Formula & Space group & Theory & Result \\
\hline
ordered Bi2S1.5Te1.5 & C2/m & r2SCAN+D4 & hole mass (harmonic mean over directions) 0.105 m_e \\
CaMg3Te8 & R-3 & r2SCAN & hole mass (harmonic mean over directions) 0.544 m_e; energy of mixing from MgTe2 and CaTe2 in the Pa-3 structure 9.141 meV/atom \\